compound, symmetry, case, theory, remark, result
CH3-functionalized a-SiO2 with 4.1 Si-CH3 sites per nm², -, "C atom (in a molecule with no bond to the surface; bonded to 3 H and S) of intact adsorbed MeSO3H, adsorption density 0.69 nm⁻²", r2SCAN+rVV10, "one small patch, and a learned potential made the glass", interatomic distance between bonded C and H atoms 1.09 Å; interatomic distance between bonded C and S atoms 1.77 Å; perpendicular height above the outermost heavy atom of the adsorbate-free substrate -2.3 Å
"near-interface V_O, SiO2 on Si-strained Si0.75Ge0.25(001)", -, "0.7 Å deep in the a-SiO2 layer measured from interface 2, bonded to 2 Si", HISS, one site in one model; one charge is only metastable; the same calculation in HSE06 missed its lab check, +2/+1 trap level above the Si0.75Ge0.25 valence band edge -0.19 eV; +2/0 trap level above the Si0.75Ge0.25 valence band edge -0.85 eV; +1/0 trap level above the Si0.75Ge0.25 valence band edge -1.51 eV
amorphous Si3N4 with 4.3 NH2 and 4.3 NH per nm², -, "reaction N-H* + SiMe(NMe2)3 → N-SiMe(NMe2)2* + HNMe2 (SiMe(NMe2)3 = tris(dimethylamino)(methyl)silane), 1.16 nm² cell, gas at 10 Pa", transition-state theory on HSE06-D3(BJ)//r2SCAN+rVV10, not checked against measurements; its edge-sharing tetrahedra may be unusually reactive; one patch of a glass that a learned potential made; the slab has a lower form, kB T² d ln k_des/dT for the gaseous product at 250 °C 0.38 eV; log10[k_des(product) (s⁻¹)] at 250 °C 12.5
bare W(110) slab, -, "reaction MoF6 → MoF4* + F* + F* (in which further bonds part too), in-plane cell area 1.13 nm², pressure of the gas 10 Pa", transition-state theory on r2SCAN+rVV10, this method missed its lab check on sticking probabilities; a higher saddle may lie on the way; a structure isn't fully relaxed; other bonds change too; the saddle may be that of another motion; with estimated vibrations, "Arrhenius activation energy at 250 °C, relative to the adsorbed state 0.27 eV; log10 of the forward prefactor in s⁻¹ at 250 °C, with the adsorbed state as the initial state 12.6; log10 of the rate constant from the adsorbed state in s⁻¹ at 250 °C 9.9; log10 of the backward rate constant (s⁻¹) at 250 °C -12.8; decadic logarithm of the reaction probability per incident molecule at 250 °C 0.0"
clean (110) surface of NiAl, -, "C atom (bonded to 2 H, O and C; one of 4 alike) of intact adsorbed Si(OEt)4, adsorption density 1.08 nm⁻²", RPBE ΔSCF on r2SCAN+rVV10 geometries, "not checked against measurements; partly dissociated, with a bond stretched by over 18%; the hole is probably overscreened in this small cell", "core-level C 1s binding-energy shift (relative to C bonded to 2 H, O and C in gaseous Si(OEt)4, after adding the adsorbate-free surface's work function) -0.51 eV"
the gas-phase dissociation SiHFBrI → SiHFI + Br, -, -, r2SCAN-D4//ωB97X-D3(BJ), not checked against measurements, BDE(0 K) 3.92 eV
amorphous oxide with a metal composition of In:Ga:Zn = 1:3:2, -, "Ga atom (neighbours O at 1.80, 1.83 and 1.89 Å; nearest metal Ga at 3.17 Å; 1.89 Å from the defect) with the most spin in its sphere at an O vacancy (charge +1; the missing O was bonded to 2 Ga and 1 Zn; nearest metals Ga at 1.9 Å, Zn at 2.0 Å, Ga at 2.2 Å, Ga at 3.7 Å and Zn at 3.9 Å)", LAK on r2SCAN geometries, not checked against measurements; a learned potential made the glass; the isotropic part lacks core polarization; this form is never the stable one in HSE06, isotropic ⁶⁹Ga hyperfine interaction A_iso 829 MHz; smallest-magnitude principal value of the ⁶⁹Ga hyperfine tensor 777 MHz; principal ⁶⁹Ga hyperfine coupling constant of intermediate magnitude 777 MHz; ⁶⁹Ga hyperfine principal value (largest in magnitude) 932 MHz
4H-CSi, P63mc, "carbon-on-silicon antisite neighboring a missing silicon atom, 4H polytype, charge -1, spin 3/2, on the hexagonal site of Si and the quasi-cubic site of Si, about Cs symmetry, nucleus: Si with 4 C at 1.84 to 1.93 Å, 3.52 Å from the atom with the most spin, mean of 2 alike", DD-PBE0 on HSE06 geometries, -, net unpaired spin inside the atomic Voronoi polyhedron 0.014 electrons
the sublimation 1/2 Ga2(OSiMe3)2H4(s) → GaC3H11OSi(g), -, "molecular crystal, space group C2/c, 2 formula units per primitive cell, hypothetical packing copied from the Al analogue", PBE0-D4//rev-vdW-DF2, the same calculation in rev-vdW-DF2 missed its lab check on differences between like compounds, "ΔE_sub (static, no vibrations) 146.3 kJ mol⁻¹; heat of sublimation at 298 K (approximated as static energy − 2RT) 141.3 kJ mol⁻¹"
Al, Fm-3m, Sb on Al's site, RPBE, the same calculation in PBEsol missed its lab check, "V_rel 13.6 Å^3; slope of the defect formation energy versus biaxial strain in the (111) plane (tensile positive) -70 meV/%; slope of defect formation energy vs. axial tensile strain, uniaxial stress in the [100] direction -19 meV/%"
hexagonal La2O3, -, "aluminum replacing lanthanum neighboring a hydrogen interstitial, most favourable atomic arrangement for each defect charge", HSE06, not checked against measurements, transition level (+1/−1) above Ev 3.60 eV; pressure coefficient of ε(+1/-1) − EV 2 meV/GPa; pressure coefficient of the depth of the (+1/-1) charge transition level below the conduction band edge 3 meV/GPa
isolated neutral Sn–Sb atom pair, -, "ΔE = E_pair − ΣE_atom, lowest electronic state identified", scalar-relativistic LDA, not checked against measurements, E_int at R = 0.8 Å 718.9 eV; E_int at R = 0.9 Å 458.2 eV; E_int at R = 1 Å 289.6 eV; E_int at R = 1.1 Å 183.2 eV; E_int at R = 1.2 Å 116.8 eV; E_int at R = 1.3 Å 75.08 eV